First-principles data

Q: What does PBEsol give for substitutional Co on the Si sublattice at the Σ9 (221)[1-10] symmetric tilt boundary in fluorite CoSi2 (solute coverage of 0.79 nm⁻²) (remark: a lower, rearranged form isn't counted; the functionals differ on the solute's moment)?
A: The magnetic moment of the Co solute is 0.00 μB.